Calculated properties

We ran r²SCAN+rVV10 on a single Ir adatom at an Co-substituted B-type step of Ir(111), with every second edge atom replaced by Co (remark: this method missed its lab check on barriers; the adatom is metastable, as it's lower once it enters or rearranges the surface; the added element's arrangement is assumed) and found that its hopping barrier on the upper terrace is 0.378 eV, its hopping barrier along the step's foot is 0.881 eV, its barrier for descending the step by a hop, from its upper edge is 0.763 eV, its Ehrlich-Schwoebel barrier by a hop (descent saddle less terrace saddle) is 0.235 eV, its barrier for descending the step by exchange, from its upper edge is 0.495 eV and its Ehrlich-Schwoebel barrier by exchange (descent saddle less terrace saddle) is -0.033 eV.
When an adsorbate layer of CN on Ni2Al3(10-11) with Al termination (1.21 nm² cell) is calculated with optB88-vdW//rev-vdW-DF2 (remark: not checked against measurements), the mean formation energy per adsorbate (0.8 per nm², against CH4(g), NH3(g) and H2(g)) is 1.48 eV, the mean formation energy per adsorbate (4.1 per nm², against CH4(g), NH3(g) and H2(g)) is 1.68 eV, the mean formation energy per adsorbate (5.8 per nm², against CH4(g), NH3(g) and H2(g)) is 1.82 eV and the mean formation energy per adsorbate (8.3 per nm², against CH4(g), NH3(g) and H2(g)) is 2.13 eV.
We ran PBE0-D3(BJ) on r²SCAN+rVV10 geometries on one triplet O2 molecule in a-GeSe2 (at one cell's bottleneck, centred 2.46 Å from the nearest atom of the undisturbed glass, closest contact O to Se 2.88 Å) (remark: not checked against measurements; a learned potential made the glass; the search can miss sites where the gas takes an electron or reacts; the top is approximate, as no saddle converged) and found that its barrier to permeation (highest point of the easiest path through the glass, relative to the free gas) is 0.44 eV and its barrier to diffusion (highest point of the easiest path through the glass, relative to the lowest site) is 0.63 eV.
When 1L-Ga2Se3 (α-In2Se3 type) (in a form with both metals fourfold, on its own relaxed lattice) is calculated with GGA-PBEsol (remark: not checked against measurements), the energy relative to the polar form is 73.51 meV per 5-atom cell.
We ran r²SCAN on Co on Si's site near the interface of pseudomorphic Si0.75Ge0.25 on Si(001) (2.1 Å into the Si0.75Ge0.25 from interface 1, at a site bonded to 4 Si, Fermi level at the VBM of Si0.75Ge0.25, against hcp Co and Si) (remark: one site in one model; not converged with the cell's size; not checked against measurements) and found that its formation energy (charge +1) is 1.93 eV.
We ran r²SCAN+rVV10 on the reaction Si(tfac)2* + Htfac(g) → Si(tfac)3* + H* (on O) (tfac = trifluoroacetylacetonate) at a top Si atom (originally bonded to 4 O) on amorphous SiO2 presenting 1.4 free OH per nm² (1.45 nm² cell) (remark: not checked against measurements; a state may be metastable; another Si also takes a fifth neighbour, which the equation doesn't show; crowded by its periodic images; one patch of a glass that a learned potential made; the site is in a strained three-membered ring; the surface is metastable, as it has a lower form) and found that its reaction energy of the ligand's uptake is -0.84 eV.
When a 5-layer stack of MoSe2 in AbA BcB CaC BcB AbA stacking (sites lettered from the bottom, anions in capitals) is calculated with r²SCAN+rVV10 (remark: not checked against measurements), the interlayer binding energy (per interface) is 21.74 meV/Å².
When gaseous SiH3(SMe) (name: (methanethiolato)silane) is calculated with G0W0@ωB97X-D3(BJ)//ωB97X-D3(BJ) (remark: not checked against measurements), the binding energy of occupied level 8 (counted from the highest, with levels of like energy grouped) is 20.9 eV and the binding energy of occupied level 9 (counted from the highest, with levels of like energy grouped) is 24.5 eV.
When the Si impurity on the (111) surface of cubic Co [Fm-3m, #225] (unreconstructed, with the B step (close-packed, with a triangular microfacet), on the vicinal (332) surface with terraces 11.3 Å wide, one Si per 7.3 Å of step, with Si as an adatom on the terrace, in an hcp hollow) is calculated with GGA-PBEsol (remark: converged only to about 0.04 eV), the change in the work function from the clean surface's is -0.09 eV.
We ran GGA-PBEsol on the band of the rock of BH2 bonded to two Ge (mixed with the bend of GeH bonded to B and two Ge; one mode per cell) at the reacting site after the step BH3(g) → BH2* + H* (at the two atoms of one dimer (bare Ge and bare Ge)) on clean Ge(001)-2×1 (2.6 nm² cell) (remark: other bonds also changed, which the equation doesn't show; the product may have lower forms) and found that its harmonic wavenumber is 541 cm-1.
When Zn-Ti co-doped h-BN-like GaN (16.7% Zn, 16.7% Ti of cation sites), constrained to be planar (clamped to the wurtzite phase's (0001) plane at 0% biaxial strain, one quasi-random Ga32Zn8Ti8N48 cell) is calculated with r²SCAN+rVV10 (remark: not checked against measurements), the energy relative to the wurtzite film is 409.0 meV per formula unit.
We ran r²SCAN molecular dynamics on the recoil ejection of MoS from the surface of initially adsorbate-free Mo(110) slab with S added at an areal density of 1.2 nm⁻² (kick along the outward normal to the group MoS as a whole with ligands that it shared with its neighbours, which has 10 Mo-Mo and 3 S-Mo bonds to the surface and whose Mo lies 1.66 Å below the highest atom, 0.84 nm² cell at 0 K, one trajectory after a recoil of 10.77 eV) and found that its angle of its flight from the normal (as the Mo comes clear) is 7 degrees, its kinetic energy of its lateral motion (as the Mo comes clear) is 0.00 eV, its kinetic energy of the slab (as the Mo comes clear) is 1.96 eV and its largest displacement in the slab (as the Mo comes clear) is 0.81 Å.